Calculated properties

Calculations on PtAuAg₂ (space group R3̄m) with TM yield a DOS near E_F (about ±0.2 eV) of 0.347 states/eV per atom and an average electron speed at the Fermi level of 9.467 10⁵ m/s.

Calculations on the (110) surface of Ti5In4 (space group I4/mmm) (21.4 Å film) with DFT (LDA) yield a DOS near E_F (about ±0.2 eV) of 1.036 states/eV per atom.

Calculations on a sheet of PdTaF6 (space group C2/m) (2 layers) with rVV10 (remark: doubtful: the average over energy may be far from the value at the Fermi level itself, and can even change the other way) yield a DOS near E_F (about ±0.2 eV) of 0.665 states/eV per atom.

With DFT-PBEsol, we obtain for YbPb₃ (space group Pm3̄m) a DOS near E_F (about ±0.2 eV) of 0.448 states/eV per atom.

With r2SCAN+D4, we obtain for the CaCu₄Zn₂(101) surface (space group I4/mmm) (11.7 Å thick film) (remark: doubtful) a DOS near E_F (about ±0.2 eV) of 0.297 states/eV per atom.

With DFT-PBEsol, we obtain for Hf₅CN₄ (space group I4/mmm) a DOS near E_F (about ±0.2 eV) of 0.270 states/eV per atom, a shear modulus (VRH average) of 179.0 GPa, an E_Hill of 442.0 GPa, an elastic constant C11 of 505.4 GPa, an elastic constant C12 of 216.2 GPa and an elastic constant C13 of 113.9 GPa.

Calculations on the Ta₃B₂(101) surface (space group P4/mbm) (8.7 Å thick film) with DFT-PBEsol yield a DOS near E_F (about ±0.2 eV) of 0.496 states/eV per atom.

With hybrid DFT (HSE06), we obtain for the (10-10) surface of CaScBi2 (space group R-3m) (12.2 Å film) (remark: doubtful) a DOS near E_F (about ±0.2 eV) of 0.203 states/eV per atom.

Calculations on the LaAgPb(112̄0) surface (space group P6₃mc) (7.3 Å thick film) with SOGGA yield a DOS near E_F (about ±0.2 eV) of 0.596 states/eV per atom.

With DFT (LDA), we obtain for the Ag₂GaAl₄(112̄0) surface (space group R3̄m) (7.5 Å thick film) (remark: doubtful) a DOS near E_F (about ±0.2 eV) of 0.311 states/eV per atom.

Calculations on the Ag₄Al(110) surface (space group I4/m) (13.5 Å thick film) with DFT-PBEsol yield a DOS near E_F (about ±0.2 eV) of 0.316 states/eV per atom.

With DFT (LDA), we obtain for a sheet of V2Te3 (space group C2/m) (1 layer) a DOS near E_F (about ±0.2 eV) of 0.597 states/eV per atom.

Calculations on the La₄CuZn(110) surface (space group P4/mmm) (7.9 Å thick film) with WC yield a DOS near E_F (about ±0.2 eV) of 1.090 states/eV per atom.

Calculations on the (100) surface of TaRuCu2 (space group I4/mmm) (9.1 Å film) with DFT (r2SCAN) yield a DOS near E_F (about ±0.2 eV) of 0.545 states/eV per atom.

Calculations on the (110) surface of CuAu5Sn4 (space group I4) (17.8 Å film) with BLYP yield a DOS near E_F (about ±0.2 eV) of 0.388 states/eV per atom.

With DFT-PBEsol, we obtain for the Mg₃La₂Pd₂(100) surface (space group C2/m) (4.8 Å thick film) a DOS near E_F (about ±0.2 eV) of 1.035 states/eV per atom.

With DFT (r2SCAN), we obtain for the (110) surface of Co2AlSi (space group P4/mmm) (15.2 Å film) a DOS near E_F (about ±0.2 eV) of 0.519 states/eV per atom.

With r2SCAN+SOC, we obtain for the Ti₃MoGa₂(110) surface (space group P4/mmm) (11.3 Å thick film) a DOS near E_F (about ±0.2 eV) of 0.837 states/eV per atom.

Calculations on Hf₂TaGe₂ (space group P4/mbm) with DFT (r2SCAN) yield a DOS near E_F (about ±0.2 eV) of 0.353 states/eV per atom.

With HSE12, we obtain for CaPd₂Sn (space group P6₃/mmc) a DOS near E_F (about ±0.2 eV) of 0.415 states/eV per atom.

Calculations on the Fe₃Pt₂Ni(100) surface (space group C2/m) (19.2 Å thick film) with GAM yield a DOS near E_F (about ±0.2 eV) of 0.761 states/eV per atom, a spin polarisation near the Fermi level of -63.52 % and a maximum site-projected spin moment of 3.068 μB.

With HSEsol, we obtain for a (100) film of Au6AgIn2 (about 9 Å thick, with Cu for the outermost In) a DOS near E_F (about ±0.2 eV) of 0.243 states/eV per atom.

With hybrid DFT (HSE06), we obtain for PdCu₄Zn₅ (space group P4/mmm) a DOS near E_F (about ±0.2 eV) of 0.236 states/eV per atom.

Calculations on the (001) surface of ZrPdSb (space group Pnma) (7.9 Å film) with mBEEF yield a DOS near E_F (about ±0.2 eV) of 0.693 states/eV per atom.

With DFT-PBEsol, we obtain for the Y₂Pt₆Si(0001) surface (space group R3̄m) (11.5 Å thick film) a DOS near E_F (about ±0.2 eV) of 0.393 states/eV per atom.

With DFT-PBEsol, we obtain for the Ba₄In₂O(001) surface (space group I4₁/amd) (22.8 Å thick film) a DOS near E_F (about ±0.2 eV) of 0.855 states/eV per atom.

Calculations on the HfZrCSi(110) surface (space group P4/mmm) (12.5 Å thick film) with optB86b-vdW yield a DOS near E_F (about ±0.2 eV) of 0.231 states/eV per atom.

Calculations on C40 VSi2 (space group P6422) with DFT (r2SCAN) yield a DOS near E_F (about ±0.2 eV) of 0.545 states/eV per atom.

With rVV10+SOC, we obtain for a freestanding sheet of MnS₂ (manganese disulphide) (space group R3̄m) (1-layer-thick film) a DOS near E_F (about ±0.2 eV) of 0.285 states/eV per atom, a maximum site-projected spin moment of 2.846 μB and a largest magnitude of the atomic orbital moment μ_L of 0.001 μB.

Calculations on the (100) surface of TiNi2Al5 (space group I4/mmm) (3.9 Å film) with DFT-PBEsol yield a DOS near E_F (about ±0.2 eV) of 0.831 states/eV per atom.

Calculations on the CaBi(110) surface (space group P4/mmm) (5.2 Å thick film) with DFT-PBEsol yield a DOS near E_F (about ±0.2 eV) of 1.172 states/eV per atom.

With DFT-PBEsol, we obtain for the (010) surface of La5YAs6 (space group C2/m) (6.4 Å film) a DOS near E_F (about ±0.2 eV) of 0.529 states/eV per atom.